compound; symmetry; theory; remark; result
ordered Ta0.75Nb0.25NiGa; P-43m; r2SCAN; -; "hole mass (harmonic mean over directions) 0.229 m_e; highest zone-centre vibration of the computed cell 284.3 cm⁻¹; energy of mixing from TaNiGa and NbNiGa in the F-43m structure -0.166 meV/atom"
ordered GeS0.5SeTe0.5; P3m1; r2SCAN+rVV10; -; formation energy -0.1 eV per atom
GeInTe3; R-3; vdW-DF3-opt1; doubtful; mean electron effective mass 0.07 electron masses
Y3N; R-3c; PBEsol; -; density of states within about 0.2 eV of the Fermi level 1.148 states/eV per atom